{"compound": "beta-trilithium phosphate", "method": "DD-r²SCANH", "calculated energy gap [eV]": 10.6, "experimental value": "Li3PO4 (γ, Pnma): band gap 8.0 eV (single crystal)"}
{"compound": "NbOBrF2", "space_group": "P21", "method": "r²SCAN+rVV10", "calculated energy gap [eV]": 1.5}
{"compound": "spinel ZnSc2S4", "system": "start: r²SCAN", "method": "GW (G0W0 from r²SCAN)", "calculated energy gap [eV]": 2.1, "experimental value": "optical gap 2.1 eV (spinel, optical absorption)"}
{"compound": "K4Ca(CN2)3", "space_group": "R-3m", "method": "hybrid DFT (HSE06)", "calculated energy gap [eV]": 4.4}